crystal	symmetry	case	functional	remark	result
V$_2$RhPt$_3$	No. 25	(1 1 0) surface, 6.6-Å-thick slab	DFT (PBEsol)	-	computed energy band gap 0.00 eV
YIrBi	No. 189	-	r2SCAN+SOC	-	N(E) within ~0.2 eV of E$_F$ 0.469 states/eV per atom
Cs$_3$LaI$_6$	No. 84	selenium atom occupying an iodine lattice site ($\mathrm{Se_{I}}$) (5-fold site), site fraction 1/24	r2SCAN meta-GGA	-	substitutional energy 2.05 eV
Fe$_5$Ga$_3$	No. 65	-	PBEsol+DMFT	-	maximum PM-phase persistent d-shell moment 1.714 μ_B; max. instantaneous d moment 2.288 μ_B
AsSeCl	No. 11	two-dimensional crystal, layer number N = 1	MS2	doubtful: it includes the strain energy of another functional's geometry	E$_{form}$ -0.36 eV/atom
Cs$_3$BP$_2$	No. 15	tin atom occupying a phosphorus lattice site ($\mathrm{Sn_{P}}$), site fraction 1/8	PET-OMat-S (machine-learned potential)	-	substitutional energy 2.05 eV
YScN$_2$	No. 5	neutral missing scandium atom ($\mathrm{v_{Sc}}$) (site 3 of 3), 36-atom supercell, referenced to the pure elements	r2SCAN meta-GGA	-	defect formation enthalpy ΔH$_f$ 9.30 eV
AgHgSBr	No. 51	-	MS-B86bl	-	computed widest gap in the density of states around E$_F$ 1.604 eV; computed gap between the highest occupied and lowest unoccupied levels 1.604 eV